According to LAK ΔSCF on r²SCAN geometries, an O atom (neighbours Zn at 1.95 Å (which has 5 O), In at 2.10 Å (6 O), In at 2.10 Å (5 O); H at 2.25 Å; 2.25 Å from the defect) at an O vacancy holding one H (charge -1; as H on metal; the missing O was bonded to 3 In and 1 Zn; nearest metals Zn at 1.6 Å, In at 1.9 Å, In at 2.4 Å, In at 2.4 Å and Ga at 3.5 Å) in amorphous-phase InGaZnO<sub>4</sub> (remark: not checked against measurements; a learned potential made the glass; metals trap two of the electrons, and in HSE06 such forms are almost never as stable as charge +1; without the cell's charged background, about 0.2 eV higher per unit of positive charge) has a core-level O 1s binding-energy shift (relative to its element's mean in the defect-free film) of -0.99 eV.